Calculations on Ti incorporated on the Hf sublattice in monoclinic HfO2 (space group P2_1/c) with r²SCAN yield a shortest Ti–O separation, defect charge -2 of 2.12 Å and a displacement of Ti from the lattice site in charge state -2 of 0.05 Å.